crystal; symmetry; system; theory; result
GaIn3SSe3; -; substitutional Pb on the Ga site in a sheet, 1-in-4 replacement; r2SCAN; "lattice parameter along the a axis 3.979 angstrom; lattice parameter b 6.865 angstrom; distance between the outermost atomic planes 5.486 angstrom; average distance from the impurity site to the 4 nearest atoms 2.870 angstrom; change in the in-plane area per atom 2.230 %"
CaY3(0001) surface; No. 194; 11.4 Å slab; LDA; calculated energy gap 0.00 eV